First-principles data

At the r2SCAN+U level, YBiCr2O6 (space group R3) shows a hole effective mass in the ab plane of 4.5 m₀ and a c-axis hole effective mass of 5.3 m₀.

At the r2SCAN level, CuGaSnS4 (space group I-4) shows a hole effective mass in the ab plane of 1.1 m₀ and a c-axis hole effective mass of 1.6 m₀.

At the r2SCAN level, TlZrTaO6 (space group P4_2nm) shows a hole effective mass in the ab plane of 2.1 m₀ and a c-axis hole effective mass of 2.5 m₀.

According to r2SCAN+rVV10, Tl2CdUS4 (space group P2/m) has a hole effective mass along [010] of 0.71 m₀ and a m*h (4° off [101]) of 14 m₀.